Calculated properties

Cu₂O(100) with bridging OH at an areal density of 5.6/nm², standing in for copper's native oxide, reaction O-H* + Ru(chd)(CO)3 → O-Ru(CO)3(chd·H)* (Ru(chd)(CO)3 = tricarbonyl(1,3-cyclohexadiene)ruthenium), surface cell area 1.43 nm² by rev-vdW-DF2//r2SCAN+rVV10 (remark: r2SCAN+rVV10 missed its lab check on barriers; a lower path may exist) → activation barrier (from the adsorbed state) 1.49 eV, transition-state energy (relative to the separated reactants) 0.90 eV